{"formula": "orthorhombic magnesium germanium nitride", "xc": "DFT-PBEsol", "minimum principal piezoelectric strain coefficient for a field along the polar axis [pC/N]": -4.3, "k²_max (thickness-shear mode) [%]": 8.5, "maximum effective transverse piezoelectric coefficient e31,f [C m⁻²]": 1.15, "(e31,f²/ε)_max [GPa]": 13.9}
{"formula": "Mg3Ge9B36C", "sg": "R3m", "xc": "DFT-PBEsol", "minimum principal piezoelectric strain coefficient for a field along the polar axis [pC/N]": -0.7, "k²_max (thickness-shear mode) [%]": 2.1, "maximum effective transverse piezoelectric coefficient e31,f [C m⁻²]": 0.28, "(e31,f²/ε)_max [GPa]": 0.3}